Task: estimate the r2SCAN+SOC result for the TaPd3 (001) surface in P21/m, no. 11 (film 9.0 angstroms in thickness) (remark: doubtful: it includes the strain energy of another functional's geometry).
Answer: specific surface energy 2.0 J/m^2

Task: estimate the EAM (force field) result for the Ag4Cu3Al (11-20) surface in R3m, no. 160 (film 4.2 angstroms in thickness).
Answer: specific surface energy 1.3 J/m^2